Q: What does DFT-r2SCAN give for Mg$_{2}$InC in #147?
A: The calculated density is 3.44 g/cc, the E$_{hull}$ (compound itself excluded from the hull) is 84 meV atom⁻¹, the crystal binding energy relative to isolated atoms is 3.37 eV/atom and the DOS at E$_{F}$ is 0.35 per eV per atom.

Q: What does DFT-r2SCAN give for TiTa$_{3}$Mn$_{8}$ in #156 (remark: the magnetic order is undecided)?
A: The magnetic moment is 0.42 μB/atom.

Q: What does DFT-r2SCAN give for ZrB$_{3}$ in #51?
A: The magnetic moment is 0.00 μB/atom.

Task: estimate the r2SCAN+rVV10 result for HfTiSe$_{3}$ in #62.
Answer: calculated density 7.00 g/cc, E$_{hull}$ (compound itself excluded from the hull) 11 meV atom⁻¹, crystal binding energy relative to isolated atoms 5.39 eV/atom and DOS at E$_{F}$ 0.36 per eV per atom